DFT results

DFT-r2SCAN gives V4CP2N (P-3m1) an unscreened intraband plasma energy of 4.18 eV, a lowest plasmon energy of 21.85 eV, an α_s (opaque sample) of 41 %, a visible transmittance T_vis at a film thickness of 10 nm of 21 %, a width of the photon-energy range with hyperbolic dispersion of 0.00 eV and a mean imaginary dielectric constant ε₂ due to interband transitions at wavelengths of 800 to 2500 nm of 43. DFT-r2SCAN gives CuIn5 (P4/mmm) an unscreened intraband plasma energy of 9.21 eV, a smallest principal Drude plasma energy ħω_p of 8.97 eV, a lowest plasmon energy of 11.47 eV, a localized surface plasmon resonance quality factor −ε_1/ε_2 at 633 nm of 2.1, an α_s (opaque sample) of 11 % and a visible transmittance T_vis at a film thickness of 10 nm of 14 %. DFT-r2SCAN predicts that Au2CuGe (P4/mmm) has an unscreened intraband plasma energy of 6.88 eV, a smallest principal Drude plasma energy ħω_p of 6.79 eV, a lowest plasmon energy of 11.98 eV, a localized surface plasmon resonance quality factor −ε_1/ε_2 at 633 nm of 0.50, an α_s (opaque sample) of 30 % and a visible transmittance T_vis at a film thickness of 10 nm of 20 %. DFT-r2SCAN gives La2Ir2Sn (C2/c) an unscreened intraband plasma energy of 2.23 eV, a smallest principal Drude plasma energy ħω_p of 1.87 eV, a lowest plasmon energy of 12.19 eV, an α_s (opaque sample) of 47 %, a visible transmittance T_vis at a film thickness of 10 nm of 25 % and a width of the photon-energy range with hyperbolic dispersion of 0.00 eV. DFT-r2SCAN predicts that V4Mn2Fe3 (P-3m1) has an unscreened intraband plasma energy of 3.20 eV, a smallest principal Drude plasma energy ħω_p of 2.75 eV, a lowest plasmon energy of 16.03 eV, an α_s (opaque sample) of 42 %, a visible transmittance T_vis at a film thickness of 10 nm of 22 % and a width of the photon-energy range with hyperbolic dispersion of 0.00 eV. DFT-r2SCAN predicts that ZrNiZnIn (F-43m) has an unscreened intraband plasma energy of 4.85 eV, a lowest plasmon energy of 13.98 eV, a threshold photon energy ħω_ib for interband absorption of 0.60 eV, an α_s (opaque sample) of 48 %, a visible transmittance T_vis at a film thickness of 10 nm of 28 % and a mean imaginary dielectric constant ε₂ due to interband transitions at wavelengths of 800 to 2500 nm of 14. DFT-r2SCAN gives YCu5Ga2 (Immm) an unscreened intraband plasma energy of 5.88 eV, a smallest principal Drude plasma energy ħω_p of 5.52 eV, a lowest plasmon energy of 13.73 eV, a localized surface plasmon resonance quality factor −ε_1/ε_2 at 633 nm of 1.7, an α_s (opaque sample) of 27 % and a visible transmittance T_vis at a film thickness of 10 nm of 43 %. DFT-r2SCAN predicts that Y2Cu4AlGe3 (P-4m2) has an unscreened intraband plasma energy of 4.49 eV, a smallest principal Drude plasma energy ħω_p of 3.85 eV, a lowest plasmon energy of 15.64 eV, an α_s (opaque sample) of 44 %, a visible transmittance T_vis at a film thickness of 10 nm of 24 % and a width of the photon-energy range with hyperbolic dispersion of 0.00 eV. DFT-r2SCAN gives Y2GaSnGe (Pmmn) an unscreened intraband plasma energy of 4.14 eV, a smallest principal Drude plasma energy ħω_p of 2.39 eV, a lowest plasmon energy of 14.15 eV, a localized surface plasmon resonance quality factor −ε_1/ε_2 at 633 nm of 0.02, an α_s (opaque sample) of 44 % and a visible transmittance T_vis at a film thickness of 10 nm of 26 %. r2SCAN+rVV10 gives Ca4Ru (Ibam) an unscreened intraband plasma energy of 3.67 eV, a smallest principal Drude plasma energy ħω_p of 3.45 eV, a lowest plasmon energy of 8.14 eV, a localized surface plasmon resonance quality factor −ε_1/ε_2 at 633 nm of 0.57, an α_s (opaque sample) of 40 % and a visible transmittance T_vis at a film thickness of 10 nm of 46 %. DFT-r2SCAN gives SrCaAu (Pnma) an unscreened intraband plasma energy of 2.91 eV, a smallest principal Drude plasma energy ħω_p of 2.62 eV, a lowest plasmon energy of 3.48 eV, a spectral width of the transmission window above the plasmon of 0.00 eV, a localized surface plasmon resonance quality factor −ε_1/ε_2 at 633 nm of 0.98 and an α_s (opaque sample) of 35 %. DFT-r2SCAN predicts that YAu2Si2 (P4/nmm) has an unscreened intraband plasma energy of 3.80 eV, a smallest principal Drude plasma energy ħω_p of 2.49 eV, a lowest plasmon energy of 15.04 eV, an α_s (opaque sample) of 45 %, a visible transmittance T_vis at a film thickness of 10 nm of 18 % and a width of the photon-energy range with hyperbolic dispersion of 0.00 eV. DFT-r2SCAN gives BaNi5Si3 (Cmcm) an unscreened intraband plasma energy of 2.82 eV, a smallest principal Drude plasma energy ħω_p of 2.52 eV, a lowest plasmon energy of 13.05 eV, a localized surface plasmon resonance quality factor −ε_1/ε_2 at 633 nm of 0.27, an α_s (opaque sample) of 42 % and a visible transmittance T_vis at a film thickness of 10 nm of 30 %. DFT-r2SCAN gives Hf2ZrB6 (P6/mmm) an unscreened intraband plasma energy of 4.69 eV, a smallest principal Drude plasma energy ħω_p of 4.56 eV, a lowest plasmon energy of 21.58 eV, an α_s (opaque sample) of 45 %, a visible transmittance T_vis at a film thickness of 10 nm of 22 % and a width of the photon-energy range with hyperbolic dispersion of 0.00 eV. DFT-r2SCAN gives ScPtSn (P-62m) an unscreened intraband plasma energy of 2.99 eV, a smallest principal Drude plasma energy ħω_p of 0.97 eV, a lowest plasmon energy of 11.60 eV, an α_s (opaque sample) of 47 %, a visible transmittance T_vis at a film thickness of 10 nm of 19 % and a width of the photon-energy range with hyperbolic dispersion of 0.41 eV. DFT-r2SCAN gives YRh2Sb2 (P4/nmm) an unscreened intraband plasma energy of 3.94 eV, a smallest principal Drude plasma energy ħω_p of 3.67 eV, a lowest plasmon energy of 17.20 eV, a localized surface plasmon resonance quality factor −ε_1/ε_2 at 633 nm of 0.11, an α_s (opaque sample) of 47 % and a visible transmittance T_vis at a film thickness of 10 nm of 35 %. DFT-r2SCAN predicts that Sc3IrCu2 (P-3m1) has an unscreened intraband plasma energy of 4.15 eV, a smallest principal Drude plasma energy ħω_p of 3.94 eV, a lowest plasmon energy of 13.27 eV, a localized surface plasmon resonance quality factor −ε_1/ε_2 at 633 nm of 0.04, an α_s (opaque sample) of 43 % and a visible transmittance T_vis at a film thickness of 10 nm of 41 %. DFT-r2SCAN predicts that AcRuPN (P4/nmm) has an unscreened intraband plasma energy of 3.77 eV, a smallest principal Drude plasma energy ħω_p of 3.54 eV, a lowest plasmon energy of 1.02 eV, a threshold photon energy ħω_ib for interband absorption of 1.03 eV, a spectral width of the transmission window above the plasmon of 0.02 eV and an α_s (opaque sample) of 65 %. DFT-r2SCAN predicts that TiZnSn (Amm2) has an unscreened intraband plasma energy of 3.69 eV, a smallest principal Drude plasma energy ħω_p of 3.25 eV, a lowest plasmon energy of 15.11 eV, an α_s (opaque sample) of 46 %, a visible transmittance T_vis at a film thickness of 10 nm of 21 % and a width of the photon-energy range with hyperbolic dispersion of 0.00 eV. DFT-r2SCAN gives Al2CrS4 (Fd-3m) an unscreened intraband plasma energy of 1.41 eV, a lowest plasmon energy of 1.11 eV, a spectral width of the transmission window above the plasmon of 0.00 eV, an α_s (opaque sample) of 77 %, a visible transmittance T_vis at a film thickness of 10 nm of 85 % and a mean imaginary dielectric constant ε₂ due to interband transitions at wavelengths of 800 to 2500 nm of 3.2. r2SCAN+rVV10 gives Ca2LaIr (Cmcm) an unscreened intraband plasma energy of 1.90 eV, a smallest principal Drude plasma energy ħω_p of 1.78 eV, a lowest plasmon energy of 11.01 eV, a localized surface plasmon resonance quality factor −ε_1/ε_2 at 633 nm of 0.13, an α_s (opaque sample) of 46 % and a visible transmittance T_vis at a film thickness of 10 nm of 37 %. DFT-r2SCAN predicts that Y2Mg7 (Cmcm) has an unscreened intraband plasma energy of 3.08 eV, a smallest principal Drude plasma energy ħω_p of 2.91 eV, a lowest plasmon energy of 11.10 eV, a localized surface plasmon resonance quality factor −ε_1/ε_2 at 633 nm of 0.86, an α_s (opaque sample) of 29 % and a visible transmittance T_vis at a film thickness of 10 nm of 29 %. DFT-r2SCAN predicts that Y2RhAs2 (P63/mmc) has an unscreened intraband plasma energy of 3.10 eV, a smallest principal Drude plasma energy ħω_p of 0.70 eV, a lowest plasmon energy of 16.12 eV, an α_s (opaque sample) of 55 %, a visible transmittance T_vis at a film thickness of 10 nm of 48 % and a width of the photon-energy range with hyperbolic dispersion of 0.14 eV. r2SCAN+rVV10 predicts that Y4BiSbSe2 (P2/m) has an unscreened intraband plasma energy of 3.98 eV, a lowest plasmon energy of 15.40 eV, an α_s (opaque sample) of 60 %, a visible transmittance T_vis at a film thickness of 10 nm of 51 %, a width of the photon-energy range with hyperbolic dispersion of 0.00 eV and a mean imaginary dielectric constant ε₂ due to interband transitions at wavelengths of 800 to 2500 nm of 7.1. DFT-r2SCAN gives La2Rh5InSi2 (P4/mbm) an unscreened intraband plasma energy of 3.55 eV, a smallest principal Drude plasma energy ħω_p of 2.15 eV, a lowest plasmon energy of 12.58 eV, an α_s (opaque sample) of 48 %, a visible transmittance T_vis at a film thickness of 10 nm of 29 % and a width of the photon-energy range with hyperbolic dispersion of 0.00 eV. DFT-r2SCAN predicts that CuSn2S4 (Fd-3m) has an unscreened intraband plasma energy of 3.21 eV, a lowest plasmon energy of 1.02 eV, a spectral width of the transmission window above the plasmon of 0.29 eV, an α_s (opaque sample) of 68 %, a visible transmittance T_vis at a film thickness of 10 nm of 55 % and a mean imaginary dielectric constant ε₂ due to interband transitions at wavelengths of 800 to 2500 nm of 1.4. DFT-r2SCAN predicts that Sc4Co3Cu (P4/mmm) has an unscreened intraband plasma energy of 4.42 eV, a smallest principal Drude plasma energy ħω_p of 4.01 eV, a lowest plasmon energy of 13.96 eV, an α_s (opaque sample) of 48 %, a visible transmittance T_vis at a film thickness of 10 nm of 30 % and a width of the photon-energy range with hyperbolic dispersion of 0.00 eV. DFT-r2SCAN gives La2Ir3Al5 (Ibam) an unscreened intraband plasma energy of 2.43 eV, a smallest principal Drude plasma energy ħω_p of 2.10 eV, a lowest plasmon energy of 15.15 eV, an α_s (opaque sample) of 48 %, a visible transmittance T_vis at a film thickness of 10 nm of 32 % and a width of the photon-energy range with hyperbolic dispersion of 0.00 eV. DFT-r2SCAN gives Zr2Cu2Ga (P4/mbm) an unscreened intraband plasma energy of 3.00 eV, a smallest principal Drude plasma energy ħω_p of 2.33 eV, a lowest plasmon energy of 15.46 eV, an α_s (opaque sample) of 41 %, a visible transmittance T_vis at a film thickness of 10 nm of 21 % and a width of the photon-energy range with hyperbolic dispersion of 0.00 eV. DFT-r2SCAN predicts that SrIrSn2 (P21/m) has an unscreened intraband plasma energy of 4.31 eV, a smallest principal Drude plasma energy ħω_p of 3.30 eV, a lowest plasmon energy of 12.44 eV, a localized surface plasmon resonance quality factor −ε_1/ε_2 at 633 nm of 0.25, an α_s (opaque sample) of 45 % and a visible transmittance T_vis at a film thickness of 10 nm of 41 %. DFT-r2SCAN gives Ni5Al2Ge (I4/mmm) an unscreened intraband plasma energy of 4.23 eV, a smallest principal Drude plasma energy ħω_p of 4.14 eV, a lowest plasmon energy of 18.45 eV, a localized surface plasmon resonance quality factor −ε_1/ε_2 at 633 nm of 0.41, an α_s (opaque sample) of 38 % and a visible transmittance T_vis at a film thickness of 10 nm of 29 %. DFT-r2SCAN gives MgRh3Zn2 (P4/mmm) an unscreened intraband plasma energy of 6.76 eV, a smallest principal Drude plasma energy ħω_p of 6.20 eV, a lowest plasmon energy of 12.79 eV, a localized surface plasmon resonance quality factor −ε_1/ε_2 at 633 nm of 0.21, an α_s (opaque sample) of 34 % and a visible transmittance T_vis at a film thickness of 10 nm of 34 %.